First-principles data

Q: What does r2SCAN+rVV10 give for a bilayer of MoSiGeN4 (N-Ge-N-Mo-N-Si-N from the bottom) on MoSi2N4 with its upper layer shifted 5/6 of the cell's long diagonal from AbBcBbA AcCbCcA stacking (sites lettered from the bottom, anions in capitals, strained to a common lattice, AbBcBbA BaAcAaB is at 1/3) (remark: not checked against measurements)?
A: The total energy minus that of the AbBcBbA BaAcAaB stacking is 62.28 meV per unit cell, the van der Waals gap (distance between facing atomic planes) is 3.216 Å and the potential step (top vacuum minus bottom vacuum) is 568.5 mV.